At the r²SCAN+rVV10 level, aluminum-doped ZrO2 in the polar Pca2_1 phase, Al on 6.25% of cation sites with compensating V_O on 1.56% of O sites (ε_xx = ε_yy = -1% referred to the polar phase's (001) plane, this phase's own lowest-energy orientation, one SQS realization, Zr30Al2O63) shows an Al effective coordination number of 5.0, an average bond length l_av of Al of 1.899 Å, a Zr effective coordination number of 6.6, an average bond length l_av of Zr of 2.132 Å, an O effective coordination number of 3.3 and an average bond length l_av of O of 2.114 Å.